DFT results

Compound & Case & Theory & Remark & Zero-point vibrational contribution to the activation energy out of the adsorbed precursor state [eV] & Difference in zero-point energy between the transition state and the separated reactants [eV] \\
\hline
hydroxylated bixbyite In2O3(111), with 3.4 bridging OH per nm² & reaction O-InCl2* + H2O → O-InCl(OH)* + HCl (co-reactant's ligand exchange; following O-H* + InCl3 → O-InCl2* + HCl; the grafted In is bonded to one O and one OH of the surface), 1.78 nm² cell & r2SCAN+rVV10 & the saddle may be that of another motion & -0.11 & -0.04 \\